{"compound": "Cu2SiTe2Se", "space_group": "Cmc21, No. 36", "method": "AMSET without the carriers' screening of phonons (r2SCAN's bands fitted to HSE06's, with spin-orbit coupling)", "mobility of electrons at 600 K by AMSET [cm²/(V s)]": 63, "peak power factor with electrons at 600 K by AMSET [μW/(cm K²)]": 20.2, "Seebeck coefficient with 10¹⁹ electrons per cm³ at 600 K by AMSET [μV/K]": -381, "peak figure of merit with electrons at 600 K for an assumed lattice": 0.91, "mobility of electrons at 600 K by AMSET along the second-best axis [cm²/(V s)]": 58, "rate at which polar phonons scatter electrons in the pure crystal at 600 K [per ps]": 30.7}
{"compound": "Ba3MgTe2S3", "space_group": "P-62m, No. 189", "system": "temperature: 600, bands: hse06, carriers: electrons, doping: 19", "method": "AMSET without the carriers' screening of phonons (r2SCAN's bands fitted to HSE06's, with spin-orbit coupling)", "mobility of electrons at 600 K by AMSET [cm²/(V s)]": 35, "mobility of electrons at 600 K by AMSET along the second-best axis [cm²/(V s)]": 0.0, "share of polar phonons in the pure crystal's scattering of electrons at 600 K [%]": 74, "rate at which polar phonons scatter electrons in the pure crystal at 600 K [per ps]": 235.2, "mobility with 10¹⁹ electrons per cm³ at 600 K by AMSET [cm²/(V s)]": 31, "conductivity with 10¹⁹ electrons per cm³ at 600 K by AMSET [S/cm]": 49}
{"compound": "SbSe", "space_group": "P21/m, No. 11", "system": "temperature: 600, bands: hse06, carriers: electrons, doping: 19", "method": "AMSET without the carriers' screening of phonons (r2SCAN's bands fitted to HSE06's, with spin-orbit coupling)", "mobility of electrons at 600 K by AMSET [cm²/(V s)]": 52, "mobility of electrons at 600 K by AMSET along the second-best axis [cm²/(V s)]": 12, "share of polar phonons in the pure crystal's scattering of electrons at 600 K [%]": 93, "rate at which polar phonons scatter electrons in the pure crystal at 600 K [per ps]": 115.7, "mobility with 10¹⁹ electrons per cm³ at 600 K by AMSET [cm²/(V s)]": 44, "conductivity with 10¹⁹ electrons per cm³ at 600 K by AMSET [S/cm]": 70}
{"compound": "SrPb4Se5", "space_group": "R-3m", "method": "AMSET without the carriers' screening of phonons (r2SCAN's bands fitted to HSE06's, with spin-orbit coupling)", "mobility of electrons at 600 K by AMSET [cm²/(V s)]": 61, "peak power factor with electrons at 600 K by AMSET [μW/(cm K²)]": 2.8, "Seebeck coefficient with 10¹⁹ electrons per cm³ at 600 K by AMSET [μV/K]": -180, "peak figure of merit with electrons at 600 K for an assumed lattice": 0.15, "mobility of electrons at 600 K by AMSET along the second-best axis [cm²/(V s)]": 85, "rate at which polar phonons scatter electrons in the pure crystal at 600 K [per ps]": 152.7}
{"compound": "Ag3InGa2Se6", "space_group": "I-4, No. 82", "method": "AMSET without the carriers' screening of phonons (r2SCAN's bands fitted to HSE06's, with spin-orbit coupling)", "mobility of electrons at 600 K by AMSET [cm²/(V s)]": 227, "peak power factor with electrons at 600 K by AMSET [μW/(cm K²)]": 5.3, "Seebeck coefficient with 10¹⁹ electrons per cm³ at 600 K by AMSET [μV/K]": -142, "peak figure of merit with electrons at 600 K for an assumed lattice": 0.26, "mobility of electrons at 600 K by AMSET along the second-best axis [cm²/(V s)]": 225, "rate at which polar phonons scatter electrons in the pure crystal at 600 K [per ps]": 53.4}
{"compound": "Ag2BeSiTe4", "space_group": "I-4, No. 82", "system": "temperature: 600, bands: hse06, carriers: electrons, doping: 19", "method": "AMSET without the carriers' screening of phonons (r2SCAN's bands fitted to HSE06's, with spin-orbit coupling)", "mobility of electrons at 600 K by AMSET [cm²/(V s)]": 66, "mobility of electrons at 600 K by AMSET along the second-best axis [cm²/(V s)]": 71, "share of polar phonons in the pure crystal's scattering of electrons at 600 K [%]": 85, "rate at which polar phonons scatter electrons in the pure crystal at 600 K [per ps]": 51.9, "mobility with 10¹⁹ electrons per cm³ at 600 K by AMSET [cm²/(V s)]": 47, "conductivity with 10¹⁹ electrons per cm³ at 600 K by AMSET [S/cm]": 76}
{"compound": "In2Se3", "space_group": "Cc, No. 9", "system": "temperature: 600, bands: hse06, carriers: electrons, doping: 19", "method": "AMSET without the carriers' screening of phonons (r2SCAN's bands fitted to HSE06's, with spin-orbit coupling)", "mobility of electrons at 600 K by AMSET [cm²/(V s)]": 13, "mobility of electrons at 600 K by AMSET along the second-best axis [cm²/(V s)]": 15, "share of polar phonons in the pure crystal's scattering of electrons at 600 K [%]": 91, "rate at which polar phonons scatter electrons in the pure crystal at 600 K [per ps]": 238.3, "mobility with 10¹⁹ electrons per cm³ at 600 K by AMSET [cm²/(V s)]": 12, "conductivity with 10¹⁹ electrons per cm³ at 600 K by AMSET [S/cm]": 20}
{"compound": "Rb2InGaTe4", "space_group": "I-42m", "system": "temperature: 600, bands: hse06, carriers: electrons, doping: 19", "method": "AMSET without the carriers' screening of phonons (r2SCAN's bands fitted to HSE06's, with spin-orbit coupling)", "mobility of electrons at 600 K by AMSET [cm²/(V s)]": 37, "mobility of electrons at 600 K by AMSET along the second-best axis [cm²/(V s)]": 35, "share of polar phonons in the pure crystal's scattering of electrons at 600 K [%]": 99, "rate at which polar phonons scatter electrons in the pure crystal at 600 K [per ps]": 141.4, "mobility with 10¹⁹ electrons per cm³ at 600 K by AMSET [cm²/(V s)]": 32, "conductivity with 10¹⁹ electrons per cm³ at 600 K by AMSET [S/cm]": 52}
{"compound": "GaSbTe", "space_group": "Pnma, No. 62", "system": "temperature: 600, bands: hse06, carriers: electrons, doping: 19", "method": "AMSET without the carriers' screening of phonons (r2SCAN's bands fitted to HSE06's, with spin-orbit coupling)", "mobility of electrons at 600 K by AMSET [cm²/(V s)]": 137, "mobility of electrons at 600 K by AMSET along the second-best axis [cm²/(V s)]": 103, "share of polar phonons in the pure crystal's scattering of electrons at 600 K [%]": 76, "rate at which polar phonons scatter electrons in the pure crystal at 600 K [per ps]": 35.3, "mobility with 10¹⁹ electrons per cm³ at 600 K by AMSET [cm²/(V s)]": 97, "conductivity with 10¹⁹ electrons per cm³ at 600 K by AMSET [S/cm]": 155}
{"compound": "2H-MoTe2", "space_group": "P63/mmc, No. 194", "method": "AMSET without the carriers' screening of phonons (r2SCAN's bands fitted to HSE06's, with spin-orbit coupling)", "mobility of electrons at 600 K by AMSET [cm²/(V s)]": 207, "peak power factor with electrons at 600 K by AMSET [μW/(cm K²)]": 115.0, "Seebeck coefficient with 10¹⁹ electrons per cm³ at 600 K by AMSET [μV/K]": -478, "peak figure of merit with electrons at 600 K for an assumed lattice": 2.90, "mobility of electrons at 600 K by AMSET along the second-best axis [cm²/(V s)]": 209, "rate at which polar phonons scatter electrons in the pure crystal at 600 K [per ps]": 12.3}
{"compound": "Zn2GeTe4", "space_group": "I-4, No. 82", "system": "temperature: 600, bands: hse06, carriers: electrons, doping: 19", "method": "AMSET without the carriers' screening of phonons (r2SCAN's bands fitted to HSE06's, with spin-orbit coupling)", "mobility of electrons at 600 K by AMSET [cm²/(V s)]": 84, "mobility of electrons at 600 K by AMSET along the second-best axis [cm²/(V s)]": 71, "share of polar phonons in the pure crystal's scattering of electrons at 600 K [%]": 96, "rate at which polar phonons scatter electrons in the pure crystal at 600 K [per ps]": 48.7, "mobility with 10¹⁹ electrons per cm³ at 600 K by AMSET [cm²/(V s)]": 66, "conductivity with 10¹⁹ electrons per cm³ at 600 K by AMSET [S/cm]": 105}
{"compound": "In4Se3", "space_group": "Pnnm, No. 58", "system": "temperature: 600, bands: hse06, carriers: electrons, doping: 19", "method": "AMSET without the carriers' screening of phonons (r2SCAN's bands fitted to HSE06's, with spin-orbit coupling)", "mobility of electrons at 600 K by AMSET [cm²/(V s)]": 112, "mobility of electrons at 600 K by AMSET along the second-best axis [cm²/(V s)]": 106, "share of polar phonons in the pure crystal's scattering of electrons at 600 K [%]": 98, "rate at which polar phonons scatter electrons in the pure crystal at 600 K [per ps]": 89.4, "mobility with 10¹⁹ electrons per cm³ at 600 K by AMSET [cm²/(V s)]": 104, "conductivity with 10¹⁹ electrons per cm³ at 600 K by AMSET [S/cm]": 166}
{"compound": "Cu2MgGeTe4", "space_group": "I-42m, No. 121", "system": "temperature: 600, bands: hse06, carriers: electrons, doping: 19", "method": "AMSET without the carriers' screening of phonons (r2SCAN's bands fitted to HSE06's, with spin-orbit coupling)", "mobility of electrons at 600 K by AMSET [cm²/(V s)]": 155, "mobility of electrons at 600 K by AMSET along the second-best axis [cm²/(V s)]": 167, "share of polar phonons in the pure crystal's scattering of electrons at 600 K [%]": 78, "rate at which polar phonons scatter electrons in the pure crystal at 600 K [per ps]": 22.7, "mobility with 10¹⁹ electrons per cm³ at 600 K by AMSET [cm²/(V s)]": 101, "conductivity with 10¹⁹ electrons per cm³ at 600 K by AMSET [S/cm]": 162}
{"compound": "KSnSb", "space_group": "P63mc, No. 186", "system": "temperature: 600, carriers: electrons, doping: 19", "method": "AMSET, without screening, in r2SCAN with spin-orbit coupling", "mobility of electrons at 600 K by AMSET [cm²/(V s)]": 98, "Seebeck coefficient with 10¹⁹ electrons per cm³ at 600 K by AMSET [μV/K]": -387, "peak power factor with electrons at 600 K by AMSET [μW/(cm K²)]": 43.8}
{"compound": "InS", "space_group": "Pnnm, No. 58", "system": "temperature: 600, bands: hse06, carriers: electrons, doping: 19", "method": "AMSET without the carriers' screening of phonons (r2SCAN's bands fitted to HSE06's, with spin-orbit coupling)", "mobility of electrons at 600 K by AMSET [cm²/(V s)]": 26, "mobility of electrons at 600 K by AMSET along the second-best axis [cm²/(V s)]": 21, "share of polar phonons in the pure crystal's scattering of electrons at 600 K [%]": 92, "rate at which polar phonons scatter electrons in the pure crystal at 600 K [per ps]": 154.3, "mobility with 10¹⁹ electrons per cm³ at 600 K by AMSET [cm²/(V s)]": 22, "conductivity with 10¹⁹ electrons per cm³ at 600 K by AMSET [S/cm]": 35}
{"compound": "Hg2Cd2ZnTe5", "space_group": "I-4m2, No. 119", "method": "AMSET without the carriers' screening of phonons (r2SCAN's bands fitted to HSE06's, with spin-orbit coupling)", "mobility of electrons at 600 K by AMSET [cm²/(V s)]": 441, "peak power factor with electrons at 600 K by AMSET [μW/(cm K²)]": 4.3, "Seebeck coefficient with 10¹⁹ electrons per cm³ at 600 K by AMSET [μV/K]": -94, "peak figure of merit with electrons at 600 K for an assumed lattice": 0.22, "mobility of electrons at 600 K by AMSET along the second-best axis [cm²/(V s)]": 464, "rate at which polar phonons scatter electrons in the pure crystal at 600 K [per ps]": 47.8}
{"compound": "AcCoC2", "space_group": "P41, No. 76", "system": "temperature: 600, bands: hse06, carriers: electrons, doping: 19", "method": "AMSET without the carriers' screening of phonons (r2SCAN's bands fitted to HSE06's, with spin-orbit coupling)", "mobility of electrons at 600 K by AMSET [cm²/(V s)]": 29, "mobility of electrons at 600 K by AMSET along the second-best axis [cm²/(V s)]": 31, "share of polar phonons in the pure crystal's scattering of electrons at 600 K [%]": 99, "rate at which polar phonons scatter electrons in the pure crystal at 600 K [per ps]": 56.1, "mobility with 10¹⁹ electrons per cm³ at 600 K by AMSET [cm²/(V s)]": 27, "conductivity with 10¹⁹ electrons per cm³ at 600 K by AMSET [S/cm]": 44}
{"compound": "Ga2Te5", "space_group": "I4/m, No. 87", "system": "temperature: 600, bands: hse06, carriers: electrons, doping: 19", "method": "AMSET without the carriers' screening of phonons (r2SCAN's bands fitted to HSE06's, with spin-orbit coupling)", "mobility of electrons at 600 K by AMSET [cm²/(V s)]": 85, "mobility of electrons at 600 K by AMSET along the second-best axis [cm²/(V s)]": 70, "share of polar phonons in the pure crystal's scattering of electrons at 600 K [%]": 96, "rate at which polar phonons scatter electrons in the pure crystal at 600 K [per ps]": 71.8, "mobility with 10¹⁹ electrons per cm³ at 600 K by AMSET [cm²/(V s)]": 74, "conductivity with 10¹⁹ electrons per cm³ at 600 K by AMSET [S/cm]": 119}
{"compound": "SrO2", "space_group": "Cmce, No. 64", "system": "temperature: 600, bands: hse06, carriers: electrons, doping: 21", "method": "AMSET (r2SCAN's bands fitted to HSE06's, with spin-orbit coupling)", "mobility of electrons at 600 K by AMSET [cm²/(V s)]": 1, "mobility of electrons at 600 K by AMSET along the second-best axis [cm²/(V s)]": 0.0, "share of polar phonons in the pure crystal's scattering of electrons at 600 K [%]": 91, "rate at which polar phonons scatter electrons in the pure crystal at 600 K [per ps]": 859.3, "mobility with 10²¹ electrons per cm³ at 600 K by AMSET [cm²/(V s)]": 5, "conductivity with 10²¹ electrons per cm³ at 600 K by AMSET [S/cm]": 878}
{"compound": "AgAuGeSe3", "space_group": "Cc, No. 9", "system": "temperature: 600, bands: hse06, carriers: electrons, doping: 19", "method": "AMSET without the carriers' screening of phonons (r2SCAN's bands fitted to HSE06's, with spin-orbit coupling)", "mobility of electrons at 600 K by AMSET [cm²/(V s)]": 28, "mobility of electrons at 600 K by AMSET along the second-best axis [cm²/(V s)]": 17, "share of polar phonons in the pure crystal's scattering of electrons at 600 K [%]": 89, "rate at which polar phonons scatter electrons in the pure crystal at 600 K [per ps]": 102.9, "mobility with 10¹⁹ electrons per cm³ at 600 K by AMSET [cm²/(V s)]": 23, "conductivity with 10¹⁹ electrons per cm³ at 600 K by AMSET [S/cm]": 37}
{"compound": "GeAsTe", "space_group": "Pnna", "system": "temperature: 600, bands: hse06, carriers: electrons, doping: 19", "method": "AMSET without the carriers' screening of phonons (r2SCAN's bands fitted to HSE06's, with spin-orbit coupling)", "mobility of electrons at 600 K by AMSET [cm²/(V s)]": 75, "mobility of electrons at 600 K by AMSET along the second-best axis [cm²/(V s)]": 96, "share of polar phonons in the pure crystal's scattering of electrons at 600 K [%]": 88, "rate at which polar phonons scatter electrons in the pure crystal at 600 K [per ps]": 54.4, "mobility with 10¹⁹ electrons per cm³ at 600 K by AMSET [cm²/(V s)]": 59, "conductivity with 10¹⁹ electrons per cm³ at 600 K by AMSET [S/cm]": 94}
{"compound": "PbZrS3", "space_group": "Pnma, No. 62", "system": "temperature: 600, bands: hse06, carriers: electrons, doping: 19", "method": "AMSET without the carriers' screening of phonons (r2SCAN's bands fitted to HSE06's, with spin-orbit coupling)", "mobility of electrons at 600 K by AMSET [cm²/(V s)]": 18, "mobility of electrons at 600 K by AMSET along the second-best axis [cm²/(V s)]": 15, "share of polar phonons in the pure crystal's scattering of electrons at 600 K [%]": 99, "rate at which polar phonons scatter electrons in the pure crystal at 600 K [per ps]": 205.3, "mobility with 10¹⁹ electrons per cm³ at 600 K by AMSET [cm²/(V s)]": 16, "conductivity with 10¹⁹ electrons per cm³ at 600 K by AMSET [S/cm]": 26}
{"compound": "Mg2HgCdSe4", "space_group": "I-42m", "method": "AMSET without the carriers' screening of phonons (r2SCAN's bands fitted to HSE06's, with spin-orbit coupling)", "mobility of electrons at 600 K by AMSET [cm²/(V s)]": 70, "peak power factor with electrons at 600 K by AMSET [μW/(cm K²)]": 2.9, "Seebeck coefficient with 10¹⁹ electrons per cm³ at 600 K by AMSET [μV/K]": -171, "peak figure of merit with electrons at 600 K for an assumed lattice": 0.15, "mobility of electrons at 600 K by AMSET along the second-best axis [cm²/(V s)]": 72, "rate at which polar phonons scatter electrons in the pure crystal at 600 K [per ps]": 140.1}
{"compound": "TlCuHfTe3", "space_group": "Pnma, No. 62", "method": "AMSET without the carriers' screening of phonons (r2SCAN's bands fitted to HSE06's, with spin-orbit coupling)", "mobility of electrons at 600 K by AMSET [cm²/(V s)]": 12, "peak power factor with electrons at 600 K by AMSET [μW/(cm K²)]": 9.2, "Seebeck coefficient with 10¹⁹ electrons per cm³ at 600 K by AMSET [μV/K]": -393, "peak figure of merit with electrons at 600 K for an assumed lattice": 0.40, "mobility of electrons at 600 K by AMSET along the second-best axis [cm²/(V s)]": 2, "rate at which polar phonons scatter electrons in the pure crystal at 600 K [per ps]": 212.5}